first intermediate in the aqueous cleavage of the Sn-O bond of Sn(OH)3-OSi(OH)3 (a cluster model of a silicate of Sn) by F⁻, 3 further explicit waters, etchant at 1 mol/L, a path on which the metal first binds the new group; at this point: with the bond whole and a new group other than water on the metal by B3LYP-D4/C-PCM -> length of the Sn–O bond to the leaving group 2.044 Å, new Sn–F bond length 2.028 Å, entering group–reaction centre–leaving group bond angle 93 deg
methylated amorphous SiO2 as a model for SiOCH, with 2.8 Si–CH3 nm⁻² and 1.4 OH nm⁻², reaction O-H* + Ir(acac)3 → O-Ir(acac)2* + Hacac (Ir(acac)3 = tris(acetylacetonato)iridium) at a full inhibitor layer of (dimethylamino)trimethylsilane (bound by SiMe3(NMe2) + H* → SiC3H9* + C2H7N; 0.7 per nm²), 1.45 nm² cell by HSE06-D3(BJ)//r2SCAN+rVV10 (remark: not checked against measurements; crowded by its periodic images; one patch of a glass that a learned potential made; the slab may have a lower form) -> reaction barrier from the adsorbed state 2.48 eV
bare Pt(111), reaction Ru(tmm)(CO)3 → Ru(tmm)(CO)2* + CO* (Ru(tmm)(CO)3 = tricarbonyl(trimethylenemethane)ruthenium) at a full inhibitor layer of acetylacetone (enol) (bound by Hacac → C5H7O2* + ½ H2; 2.4 per nm²), 1.67 nm² cell, gas at 10 Pa by transition-state theory on r2SCAN+rVV10 (remark: not checked against measurements; a higher saddle may lie on the way; from a constrained structure, not a true saddle; with estimated vibrations) -> log10 of net reaction events per site per second at 150 °C, disregarding competing reactions -25.1, log10 of net reaction events per site per second at 250 °C, disregarding competing reactions -20.7, log10 of net reaction events per site per second at 350 °C, disregarding competing reactions -17.6
gas-phase reaction Al(acac)Cl2 → Al(CH3C(O)CHC(CH2)O)Cl2 + H, acac: acetylacetonate by a collision-limit estimate on CCSD(T)//PBE0-D3(BJ) with Lindemann falloff (remark: not checked against measurements) -> decadic logarithm of the maximum rate coefficient in s⁻¹ at 300 °C in 100 Pa of N2 -19.0
O2* dissociation into 2 O* on the Al/Rh-terminated RhAl(110) surface by harmonic transition-state theory on optB88-vdW//rev-vdW-DF2 (remark: the same calculation in rev-vdW-DF2 missed its lab check on barriers; it probably has a faster way to split) -> 200 °C forward rate constant, log10(k/s⁻¹) 13.0, 300 °C forward rate constant, log10(k/s⁻¹) 13.0, 400 °C forward rate constant, log10(k/s⁻¹) 13.0, log10(k_rev/s⁻¹) at 300 °C, per site at unit coverages -26.8, log10 of the reactive sticking probability at 300 °C 0.0
β-trisilicon tetranitride, Ag in an interstitial position (Ag_i), net spin 1 μB at charge -2 and 0 μB at charge -3 by DD-r2SCAN + one-dimensional multiphonon theory with HSE06 coupling (remark: one charge is never the lowest (negative U); the repulsion is overstated; such values missed their lab check badly, and real capture can be far faster) -> direct nonradiative multiphonon electron capture cross section at T = 300 K, initial charge state -2 3.5e-21 cm²
Sn-for-S substitution in suspended single-layer penta-PdS2 by HSE (remark: such sites, shapes and spins missed their lab check) -> total magnetic moment (spin only) in charge state +1 1 Bohr magnetons, nearest-neighbour Sn–S distance in charge state +1 2.34 Å, q_Bader(Sn), charge state +1 1.11 e, total magnetic moment (spin only) in charge state 0 0.0 Bohr magnetons, nearest-neighbour Sn–S distance in charge state 0 2.37 Å, q_Bader(Sn), charge state 0 1.10 e
Si36F8O68 model of FSG (SiOF) containing 7 atom % F, reaction Si-F + HF → Si-F + HF of one molecule with one Si-F bond, mean over 3 typical bonds by rev-vdW-DF2 on r2SCAN+rVV10 geometries (remark: the same calculation in r2SCAN+rVV10 missed its lab check on reaction energies; the glass is a bond-switching model; an exchange, so it measures only a rearrangement of the glass) -> reaction energy E_rxn (w.r.t. the isolated molecule and bare glass, by-product outgassed, negative if downhill) 0.00 eV
a-Al2O3 slab with 7.2 surface OH per nm², reaction [C5H9O2]* + Mo(CO)6 → [C5H9O2]Mo(CO)5* + CO at a full inhibitor layer of pivalic acid (bound by tBuCOOH + OH* → C5H9O2* + H2O; 3.6 per nm²), less one molecule per cell,, 1.11 nm² cell by r2SCAN+rVV10 (remark: one patch of a glass that a learned potential made; the slab has a lower form) -> reacting Mo-O distance at the transition state 2.68 Å, reacting Mo-C distance at the transition state 2.91 Å
Au (gold) (No. 225), free-standing [100] NW (diameter 0.87 nm), 14 atoms per repeat by PBEsol on rescaled r2SCAN geometries (remark: this method missed its lab check on elements' work functions; partly reconstructed from the ideal cut) -> work function 5.38 eV
SiH3CH2CHCH2* -> SiH2CH2CHCH2* + H* on IrSi(011) with Si termination, in the b < a < c setting by rev-vdW-DF2 (remark: not checked against measurements; a pose with a barely broken bond is lower) -> ΔE of reaction with adsorbates at infinite separation -1.59 eV
Pb-substituted polar orthorhombic ZrO2 with Pb on 3.12% of cation sites and 1.56% of the O sites vacant to compensate it, stress-free, one quasi-random Zr31PbO63 cell, uniform polarization reversal with oxygen crossing the cation planes, through Pbcm by r2SCAN+rVV10 (remark: not checked against measurements) -> polarization reversal barrier 123.3 meV per formula unit, ΔE between final and initial polarization states, E_final − E_initial, with dopants kept on their original sites 0.0 meV per formula unit, Psp (half the switching charge along c) 64.7 μC/cm2